When the etch step (*Si)2(*SiF)Si• + CH2F2(g) → (*Si)2(*SiF)SiF + CH2F(g) (the dangling bond taking F from CH2F2) on F/Si(100)-(2×1) with F-Si-Si-F dimers (periodic slab with a lateral area of 1.18 nm²) is calculated with RPBE//r²SCAN+rVV10 (remark: not checked against measurements), the reactant adsorption energy (negative if bound) is 0.09 eV, the reaction energy from separated reactants to separated products is -0.39 eV, the reaction energy from separated reactants to adsorbed products is -0.27 eV and the desorption energy of the gas-phase product is -0.12 eV.

When the reaction O-H* + SiH2(NEt2)2 → O-SiH2(NEt2)* + HNEt2 (first ligand exchange) on a-SiO2 with 4.1 OH/nm² (1.45 nm² slab cell) is calculated with RPBE//r²SCAN+rVV10 (remark: not checked against measurements; one patch of a glass that a learned potential made), the adsorption energy before reaction (negative if bound) is 0.21 eV, the reaction energy from separated reactants to separated products is -0.63 eV and the reaction energy from separated reactants to separated products, best site found is -0.69 eV.